DFT results

- gas-phase reaction HfCl4(PMe3) → HfCl4 + PMe3: a collision-limit estimate on PBE0-D3(BJ) (remark: not checked against measurements) log10 of an upper bound on the high-pressure rate constant in s⁻¹ (200 °C) 6.4, log10 of an upper bound on the high-pressure rate constant in s⁻¹ (300 °C) 8.5, log10 of an upper bound on the high-pressure rate constant in s⁻¹ (400 °C) 9.9
- amorphous Al2O3 with 7.2×10¹⁴ OH/cm², reaction B2H6 → B2H6* (in which its B-H bond parts), surface cell area 1.11 nm², p = 10 Pa: transition-state theory on HSE06-D3(BJ)//r²SCAN+rVV10 (remark: r2SCAN+rVV10 missed its lab check on sticking probabilities; includes a surface proton's move; one patch of a glass that a learned potential made; other bonds change too; the product can fall back, so it assumes a further step that takes 1 s; the slab has a lower form; with estimated vibrations) log10 of the net rate per site in s⁻¹, ignoring competing reactions (150 °C) -0.8, log10 of the net rate per site in s⁻¹, ignoring competing reactions (250 °C) -3.0, log10 of the net rate per site in s⁻¹, ignoring competing reactions (350 °C) -4.5, log10 of the net rate per site in s⁻¹, ignoring competing reactions (450 °C) -5.6
- SiClF3 adsorbed on Si/Ti-terminated Ti5Si3(0001): optB88-vdW//rev-vdW-DF2 (remark: the same calculation in rev-vdW-DF2 missed its lab check; the program warned about an electronic state; some starts fell apart, so it may be short-lived) adsorption energy (negative if bound) -1.86 eV, formation energy (against HF(g), SiH4(g), HCl(g) and H2(g)) -6.68 eV
- Ge:ZrO2 in the antipolar Pbca phase, 18.8 cation% Ge, fully relaxed, single Zr26Ge6O64 SQS: DFT (LDA) (remark: not checked against measurements; the monoclinic phase is strongly distorted) energy relative to the monoclinic phase 76.1 meV per formula unit
- gaseous SiMe(OMe)3: PBE0-D3(BJ) dipole moment 1.15 D, HOMO energy -8.06 eV, calculated HOMO-LUMO gap 7.87 eV, zero-point energy 434.5 kJ/mol, standard entropy at 298 K 463 J/(mol K), harmonic wavenumber of the strongest infrared band 1147 cm-1
- bare Si(100), with buckled dimers (p(2×2)), O atom (bonded to H and C) of intact adsorbed CF3COOH, coverage 0.85 per nm²: r²SCAN ΔSCF on r²SCAN+rVV10 geometries (remark: not checked against measurements; at best metastable, as a reacted form is lower) core-level O 1s binding-energy shift (relative to O bonded to H and C in gaseous CF3COOH) -3.33 eV, initial-state part of the O 1s shift (relative to O bonded to H and C in gaseous CF3COOH) -1.16 eV, final-state (screening) part of the O 1s shift (relative to O bonded to H and C in gaseous CF3COOH) -2.17 eV
- free-standing (100) slab of polar orthorhombic (Pca21) ZrO2 with 6 cation layers, P ∥ c, 1 H2O(ads) per face, 26 Å² cell: r²SCAN+rVV10 (remark: not checked against measurements) mean cation Bader charge in cation layer 1 (counted from the surface, mean of both faces) 2.66 e, mean cation Bader charge in cation layer 2 (counted from the surface, mean of both faces) 2.68 e, mean cation Bader charge in cation layer 3 (counted from the surface, mean of both faces) 2.68 e
- reaction 1/2 Rh(s) + N2O(g) → 1/2 RhO2(s) + N2(g): optB88-vdW//rev-vdW-DF2 (remark: not checked against measurements) electronic reaction energy -1.89 eV, reaction free energy with each gas at 1 bar (200 °C) -1.82 eV, reaction free energy with each gas at 1 bar (300 °C) -1.80 eV, reaction free energy with each gas at 1 bar (400 °C) -1.79 eV